Calculated properties

Within LAK on r2SCAN geometries, an O atom (bonded to 1 In, 1 Ga and 1 Zn; 3.03 Å from the defect) at an O vacancy (charge 0; the missing O was bonded to 1 Ga and 2 Zn; nearest metals Zn at 1.4 Å, Zn at 1.6 Å, Ga at 1.6 Å, Zn at 3.5 Å and Ga at 3.6 Å) in low-density a-InGaZnO4 model with ρ = 5.24 g·cm⁻³ (remark: such values missed their lab check; a learned potential made the glass) is found to have a NQCC C_Q for ¹⁷O of 4.82 MHz.